Calculated properties

[r²SCAN+rVV10] NbOBr3 (P-421m), neutral Br vacancy (1-fold site), 40-atom cell: total spin moment m_s of the cell = 1 μ_B, maximum site-projected spin moment = 0.247 μ_B
[r2SCAN] MnAg8 (I4/mmm): mean density of states in a window of roughly ±0.4 eV centred on E_F = 0.323 states/eV per atom, spin polarization near the Fermi level = -20.60 %, maximum site-projected spin moment = 4.276 μ_B
[r2SCAN] WC-type tantalum nitride: lattice parameter a = 2.936 Å, lattice parameter c = 2.884 Å; vs observed: a = 2.936, c = 2.885 Å (B_h)
[HSE06] L12 titanium trialuminide (Pm-3m), Co on the Ti site, 1 out of 8: substitution energy = 1.62 eV
[LDA] AuIn (P63/mmc): mean density of states in a window of roughly ±0.2 eV centred on E_F = 0.418 states/eV per atom, mean Fermi speed = 10.34 10⁵ m/s
[PBEsol+DMFT] FeBi2O6 (P42/mnm), Si on the Bi site, 1 out of 8: largest local d moment surviving at long times in the paramagnet = 4.677 μ_B, highest instantaneous on-site magnetic moment of the d electrons = 4.710 μ_B
[PBEsol] NdAl2Ge2(11-20) surface (P-3m1), 4.2 Å thick layer: total magnetic moment per atom = 0.72 μ_B/atom
[optB88-vdW] Fr3Bi (I4/mmm): mean density of states in a window of roughly ±0.4 eV centred on E_F = 0.735 states/eV per atom
[PET-OMat-S (machine-learned potential)] BaHf3N4 (P63/mmc), Cl on the N site (3-fold site), 1 out of 24: substitution energy = 1.60 eV
[PBEsol+D3(BJ)] RbTlCdSe2 (C2/m) (remark: doubtful: it includes the strain energy of another functional's geometry): formation energy = -0.71 eV/atom
[r²SCAN+SOC] Ag8Sn (I4/mmm), Pb substituting for Ag (next to 10 Ag and 2 Sn), 1 in 24: mean density of states in a window of roughly ±0.4 eV centred on E_F = 0.264 states/eV per atom
[r2SCAN] BaZnTiSe4 (P4/nbm): average volume per atom = 29.8 A^3/atom
[MS-PBEl] AgBrCl, neutral Br vacancy in a sheet, 36-atom cell: workfunction = 6.45 eV
[HSE06] Na4NiPdCr2F14 (C2/m) (remark: doubtful: the cells may be in different spin or electronic states, so their differences needn't come from the stated change): theoretical bandgap = 3.30 eV
[r2SCAN] Ti3WO8 (P2): formation energy = -2.99 eV/atom
[HSE06] K2Sn3Te5 (C2/m): theoretical bandgap = 0.32 eV